Computed values

Q: What does r²SCAN give for CsAgCl2 [R-3m, rhombohedral]?
A: The electronic dielectric constant is 3.16, the minimum optical vibrational frequency is 49 cm^-1, the frequency of the highest optical mode at the Γ point (LO–TO splitting included) is 181 cm^-1 and the vibrational frequency of Ag with all other atoms fixed is 57 cm^-1.